Calculated properties

cubic Pt2ZnSn (F-43m), pressurized to 16 GPa / PBEsol / volume 15.0 A^3/atom
monoclinic YSc2In3N6 (Cm) / PBE / calculated lowest direct band-gap energy E_dir 1.176 eV
trigonal Co2RuSi6 (P-3m1) / rSCAN / mean density of states in a window of roughly ±0.2 eV centred on EF 0.323 states/eV per atom
monoclinic ordered ZnS0.75Se0.25 (Pm) / HSE06+D3(BJ)-ATM / calculated band gap Eg 2.95 eV
ordered MoS1.5Se0.5, ultrathin sheet / HSEsol / calculated lowest direct band-gap energy E_dir 2.246 eV
rhombohedral ordered Sc0.5In0.5N (R-3m) / PBE / formation energy from the elements -0.77 eV/atom
orthorhombic Mg3FeSi2O8 (Pmc21), under biaxial strain of -1% in the (001) plane / r2SCAN / volume 10.3 A^3/atom
hexagonal TiSi2C3 (P63mc) / PBEsol+SOC / orientationally averaged effective hole mass (harmonic average) 0.786 m_e
orthorhombic ordered Sn0.5Ge0.5O2 (Cmmm), +2.4% [010] uniaxial strain / r2SCAN / volume 10.9 A^3/atom
rhombohedral ordered In0.5Al0.5Sb (R3m) / PBE / Debye characteristic temperature from elastic data 227.5 K
trigonal Cd6S3SeTe2 (P3m1), +0.75% [11-20] uniaxial strain / PBEsol / cell parameter a 4.302 Å / lattice constant c 21.11 Å / ρ_calc 5.389 g cm⁻³ / mean nearest-neighbour distance 2.608 Å / distance from selenium to the closest atom in its first coordination shell 2.623 Å / longest Se bond length in the first coordination shell 2.641 Å
HfZr3O8 (P-4m2), +3% biaxial strain in the (001) plane / PBE / calculated band gap Eg 3.55 eV
orthorhombic Pb3ZrTi2O9 (Cmmm), pressurized to 2.5 GPa / r2SCAN / electron effective mass m* 0.74 m_e
rhombohedral ScYO3 (R3c) / PBE0 / calculated band gap Eg 6.98 eV; vs experiment: ScYO3 (phase not stated): band gap 5.8 eV (film, co-sputtered on Ge)
CrSe (Fm-3m), at 3 GPa / PBEsol / mean density of states in a window of roughly ±0.2 eV centred on EF 0.507 states/eV per atom / average electron speed at the Fermi level 6.558 10⁵ m/s / spin polarization near the Fermi level 57.34 % / Hill shear modulus 45.08 GPa / E_VRH 115.3 GPa / c11 207.3 GPa
hexagonal Lu2SSe2 (P-6m2) / MACE-MPA-0 (machine-learned potential) / wavenumber of the lowest-lying optical phonon at the Brillouin zone centre (negative if imaginary) 20.73 cm⁻¹